Simulation summary

Crystal & Case & Theory & Remark & Harmonic vibrational wavenumber ν̃ [cm^-1] & Vibrational wavenumber in the harmonic approximation with hydrogen exchanged for deuterium [cm^-1] \\
\hline
SiO$_{2}$ (amorphous, surface OH: 4.1 nm⁻²) & band of the O-H stretch of hydrogen-bonded OH bonded to Si (the 3rd highest in wavenumber of 3 such; one mode per cell) at the reacting site after the step O-H* + Hf(NEtMe)4 → O-Hf(NEtMe)3* + HNEtMe, simulation cell of 1.5 nm² & r²SCAN+rVV10 & such values missed their lab check in r2SCAN+rVV10; one small patch, and a learned potential made the glass; the product may have lower forms & 2432 & 1802 \\